Calculated properties

## an O vacancy holding one H in amorphous In-Ga oxide (In:Ga = 1:5), mean over 9 sites with 1 In + 2 Ga around the site, Fermi level at the conduction band minimum, against ½O2 and ½H2
HSE06 results
remark: a learned potential made the glass; not checked against measurements; some of its traps are shallow in r2SCAN, and may ionise in a larger cell
formation energy in charge state -1: 4.44 eV

## atomic Ru adsorbed on Ru(0001) precovered with 7.9 SiF per nm², 1.02 nm² cell
r2SCAN+rVV10//rev-vdW-DF2 results
remark: the same calculation in rev-vdW-DF2 missed its lab check on clean surfaces; the layer has a lower arrangement that the search missed; the search may have missed a lower arrangement of the layer
E_f vs. bulk Ru: 0.96 eV
ΔE_ads relative to the clean surface (positive = weaker adsorption): -0.41 eV

## N_O in amorphous In-Ga-Zn-O (In:Ga:Zn = 4:1:1), O site originally coordinated by three In at 2.04, 2.09 and 2.12 Å, Fermi level at the CBM, relative to ½N2 and ½O2
r²SCAN results
remark: a learned potential made the glass; not checked against measurements, and a related check on crystals missed; one site in one model
formation energy in charge state +1: 4.99 eV
formation energy in charge state -1: 4.64 eV

## NH2 adsorbed on Cl-precovered Rh(111) with 4.0 Cl atoms per nm², lateral cell area: 1.01 nm²
optB88-vdW//rev-vdW-DF2 results
remark: the same calculation in rev-vdW-DF2 missed its lab check on clean surfaces
formation energy referenced to gas-phase NH3 and H2: -0.39 eV
ΔE_ads relative to the clean surface (positive = weaker adsorption): 0.09 eV

## F_i in amorphous In2O3, fluoride site in the -1 state, F bound to 2 In (2.21, 2.34 Å), E_F at the CB edge, ref. ½F2
HISS results
remark: a learned potential made the glass; not checked against measurements; one site in one model
formation energy in charge state -1: -3.36 eV

## F_O in amorphous In-Ga-Zn-O (In:Ga:Zn = 1:1:4), O site, pre-defect bonds 1.85/1.85 Å to Ga and 1.92 Å to Zn, E_F = E_C, vs. ½F2 and ½O2
r²SCAN results
remark: a learned potential made the glass; not checked against measurements; one site in one model; the ion has left its site, so it's more like an interstitial near a neutral vacancy; includes a lasting rearrangement of the glass
formation energy in charge state -1: 0.90 eV

## adsorbed CH3N(C)CH2C on Al/Co-terminated CoAl(110)
r2SCAN+rVV10//rev-vdW-DF2 results
remark: the same calculation in rev-vdW-DF2 missed its lab check; the energy of spin polarization is rev-vdW-DF2's; the slab's lower magnetic state isn't used
ΔE_form with CH4, NH3 and H2 gases as the energy reference: 4.23 eV

## an O vacancy near the interface of amorphous HfO2 on amorphous InGaZnO4, 5.2 Å into the amorphous InGaZnO4 from interface 2, at a site bonded to 1 Ga + 2 In, Fermi level at the VBM of amorphous InGaZnO4, against O2 molecules
HISS results
remark: one site in one model; not checked against measurements
defect formation energy in charge state 0: 3.76 eV